Relaxed structures from a DFT study of these cases:
- bulk polar (Pca21) ZrO2; stress-free
- bulk AlB2-type TiB2; stress-free
- a shorted capacitor of polar (Pca21) ZrO2 (001) between B-ended TiB2(0001) electrodes; 8 cation planes thick, AlB2-type TiB2 strained to fit the film, abrupt single-domain model

They can include metastable forms, forms that only their symmetry keeps from distorting, and reference structures, such as a clean host or a free molecule. Many lattices were held, and may come from another functional. Learned potentials proposed many of the starting structures, and made any amorphous part.

A periodic stack of film and electrode (80 B, 96 O, 30 Ti and 48 Zr atoms), relaxed in r2SCAN+rVV10 with its third lattice vector free:
254
Lattice="5.2694 0 0 0 15.1772 0 0.4857 0.771 31.9706" pbc="T T T"
Zr 5.087 10.157 0.042
Zr 5.045 0.01 0.133
Zr 2.512 2.593 0.183
O 0.727 6.704 0.558
O 3.337 11.108 0.64
O 3.439 6.073 0.717
O 0.733 11.796 0.687
O 0.759 1.636 0.824
O 3.439 0.992 1.015
O 1.404 14.181 1.125
O 1.38 4.11 1.195
O 4.026 8.693 1.173
O 1.396 9.108 1.177
O 4.045 3.625 1.288
O 4.029 13.729 1.331
Zr 2.791 5.005 2.548
Zr 0.126 7.678 2.485
Zr 2.765 10.046 2.527
Zr 0.133 2.612 2.61
Zr 0.157 12.738 2.565
Zr 2.794 15.076 2.646
O 4.577 11.006 3.146
O 4.564 5.993 3.223
O 1.914 6.722 3.153
O 1.95 11.765 3.2
O 1.918 1.644 3.284
O 4.557 0.92 3.358
O 3.838 8.662 3.745
O 1.197 9.058 3.747
O 3.836 3.626 3.815
O 1.21 4.018 3.791
O 1.21 14.118 3.792
O 3.865 13.695 3.856
Zr 2.456 2.618 5.119
Zr 5.085 4.983 5.1
Zr 2.448 7.686 5.064
Zr 5.085 10.028 5.07
Zr 2.447 12.723 5.124
Zr 5.085 15.082 5.155
O 3.293 5.958 5.727
O 0.674 6.708 5.726
O 3.289 10.98 5.687
O 0.639 11.77 5.696
O 3.299 0.891 5.793
O 0.675 1.643 5.79
O 1.381 4.009 6.349
O 4.011 8.638 6.307
O 1.379 9.066 6.314
O 4.02 3.6 6.356
O 4.004 13.694 6.382
O 1.376 14.116 6.354
Zr 0.151 2.616 7.644
Zr 2.785 4.979 7.631
Zr 0.149 7.69 7.616
Zr 2.79 10.032 7.623
Zr 0.154 12.72 7.656
Zr 2.781 15.075 7.662
O 4.603 10.956 8.187
O 1.978 11.797 8.182
O 4.573 0.884 8.286
O 1.934 1.646 8.307
O 4.574 5.947 8.268
O 1.935 6.708 8.259
O 3.853 3.596 8.898
O 1.222 4.006 8.896
O 3.872 8.63 8.86
O 1.225 9.068 8.871
O 3.861 13.695 8.911
O 1.237 14.126 8.89
Zr 2.449 7.703 10.145
Zr 2.447 2.626 10.173
Zr 5.081 4.97 10.165
Zr 5.068 10.044 10.17
Zr 2.435 12.717 10.193
Zr 5.086 15.066 10.167
O 3.213 10.905 10.605
O 0.572 11.856 10.598
O 3.298 0.889 10.797
O 0.656 1.65 10.836
O 3.289 5.944 10.817
O 0.663 6.706 10.78
O 4.013 3.589 11.446
O 1.376 4.011 11.446
O 3.961 8.61 11.402
O 1.364 9.064 11.415
O 3.999 13.705 11.437
O 1.327 14.156 11.419
Zr 5.409 7.692 12.638
Zr 5.43 2.603 12.698
Zr 2.795 4.995 12.692
Zr 2.803 10.074 12.678
Zr 5.437 12.693 12.689
Zr 2.775 15.081 12.651
O 4.725 10.804 12.871
O 2.092 11.965 12.859
O 1.987 1.69 13.322
O 4.623 5.908 13.312
O 4.56 0.883 13.366
O 1.925 6.715 13.352
O 1.205 9.055 13.941
O 3.892 3.574 14.004
O 1.259 4.025 14.005
O 3.934 8.554 13.954
O 3.841 13.718 13.954
O 1.301 14.217 13.965
O 3.049 10.735 14.95
O 0.418 12.036 14.947
Zr 5.015 10.109 15.112
Zr 2.384 12.664 15.119
Zr 2.435 2.62 15.204
Zr 5.069 4.979 15.201
Zr 2.396 7.818 15.17
Zr 5.035 14.956 15.179
O 0.722 1.562 15.693
O 3.352 6.033 15.685
O 3.516 1.093 16.087
O 0.875 6.51 16.073
O 3.87 8.586 16.549
O 1.236 9.1 16.516
O 3.873 13.675 16.525
O 3.82 3.717 16.588
O 1.184 3.882 16.588
O 1.242 14.186 16.555
O 4.604 10.934 17.1
O 1.97 11.84 17.102
Zr 5.11 2.305 17.388
Zr 2.477 5.291 17.383
Zr 2.778 10.11 17.603
Zr 5.416 12.663 17.607
Zr 5.329 7.797 17.819
Zr 2.701 14.984 17.827
O 1.809 1.662 18.156
O 4.448 5.935 18.15
O 2.029 7.174 18.194
O 4.68 15.59 18.2
B 1.869 1.547 19.672
B 4.506 6.068 19.666
B 1.935 7.56 19.664
B 4.563 15.226 19.673
B 0.99 9.173 19.789
B 4.488 9.17 19.788
B 1.848 13.626 19.791
B 3.621 13.622 19.805
B 0.943 3.108 19.931
B 4.496 3.053 19.851
B 3.575 4.503 19.928
B 1.864 4.555 19.853
B 1.873 10.654 19.892
B 3.607 10.664 19.905
B 0.969 12.135 19.907
B 4.507 12.142 19.894
B 3.686 7.663 20.001
B 1.049 15.129 20.017
B 3.639 1.583 20.07
B 1.007 6.031 20.072
Ti 5.405 1.526 21.396
Ti 2.72 3.039 21.436
Ti 5.35 4.571 21.427
Ti 2.772 6.095 21.381
Ti 5.421 7.615 21.371
Ti 2.76 9.127 21.418
Ti 5.381 10.627 21.431
Ti 2.745 12.17 21.432
Ti 5.387 13.673 21.421
Ti 2.785 15.192 21.379
B 1.876 1.528 23.023
B 3.63 1.532 23.047
B 0.988 3.048 23.04
B 4.502 3.047 23.033
B 1.868 4.567 23.034
B 3.623 4.568 23.035
B 0.998 6.085 23.033
B 4.514 6.087 23.018
B 1.881 7.603 23.004
B 3.64 7.606 23.023
B 1.002 9.123 23.025
B 4.518 9.118 23.016
B 1.877 10.64 23.024
B 3.635 10.643 23.025
B 0.997 12.158 23.031
B 4.51 12.165 23.031
B 1.876 13.68 23.028
B 3.631 13.676 23.037
B 1 15.19 23.04
B 4.51 15.193 23.015
Ti 5.384 1.527 24.642
Ti 2.748 3.048 24.641
Ti 5.386 4.568 24.636
Ti 2.759 6.085 24.623
Ti 5.395 7.608 24.616
Ti 2.759 9.125 24.626
Ti 5.388 10.644 24.626
Ti 2.751 12.159 24.635
Ti 5.385 13.678 24.641
Ti 2.758 15.191 24.639
B 1.869 1.526 26.235
B 4.507 3.047 26.238
B 0.995 3.05 26.244
B 1.877 4.572 26.229
B 3.634 4.575 26.236
B 1.004 6.092 26.213
B 4.517 6.09 26.215
B 1.886 7.607 26.208
B 3.642 7.608 26.21
B 1.003 9.127 26.213
B 4.517 9.127 26.212
B 1.877 10.643 26.225
B 3.632 10.641 26.224
B 0.992 12.16 26.236
B 4.507 12.161 26.236
B 1.871 13.671 26.238
B 3.628 13.67 26.238
B 3.628 1.531 26.25
B 0.994 15.188 26.253
B 4.503 15.184 26.251
Ti 5.39 1.519 27.839
Ti 2.74 3.06 27.843
Ti 5.392 4.599 27.822
Ti 2.769 6.102 27.826
Ti 5.416 7.631 27.787
Ti 2.766 9.111 27.789
Ti 5.386 10.655 27.809
Ti 2.73 12.131 27.825
Ti 2.746 15.174 27.849
Ti 5.392 13.664 27.881
B 4.519 3.036 29.332
B 4.565 6.186 29.266
B 1.917 7.563 29.344
B 3.578 13.582 29.283
B 1.844 1.512 29.356
B 3.593 1.559 29.402
B 1.019 3.08 29.417
B 1.843 4.622 29.392
B 0.976 6.147 29.356
B 3.614 7.59 29.371
B 1.011 9.072 29.387
B 4.5 9.091 29.407
B 3.639 10.656 29.437
B 4.523 12.172 29.387
B 1.047 15.199 29.449
B 3.677 4.652 29.47
B 1.856 10.647 29.455
B 0.963 12.163 29.456
B 1.88 13.663 29.496
B 4.467 15.122 29.497
O 4.184 2.302 30.611
O 1.394 3.915 30.68
O 1.469 9.734 30.662
O 4.089 9.881 30.672
O 3.844 4.799 30.92
O 4.184 14.959 30.937
Zr 5.554 5.732 31.899
Zr 2.942 8.428 31.937
Zr 2.973 13.554 31.923
